crystal, space group, system, theory, result, measured
TiHf2CN2, "P3m1, trigonal", -, DFT (PBEsol), cell volume per atom 11.0 Å3/atom, -
L12 Pd3Ti, -, [001] axis strained uniaxially by +0.8%, DFT-LDA, Fermi-surface average of vF 2.589 10⁵ m/s; strain energy 0.548 meV atom⁻¹; σ_uniaxial (tensile > 0) 1.628 GPa, -
K-Au compound KAu2, "P6/mmm, hexagonal", -, DFT (PBEsol), density of states within about 0.2 eV of the Fermi energy 0.215 states/eV per atom; Fermi-surface average of vF 10.04 10⁵ m/s; Drude plasma energy ħω_p averaged over directions 4.483 eV; in-plane Drude plasma frequency 5.295 eV; c-axis unscreened plasma energy 2.054 eV; direction-averaged resistivity scaling figure of merit (ρ0λ) 24.21 10⁻¹⁶ Ω m², -
zinc-blende BN, -, [110] axis strained uniaxially by -3%, HSE06 hybrid DFT, computed band gap 5.51 eV, "unstrained BN (cubic, F-43m): band gap = 6.1 eV"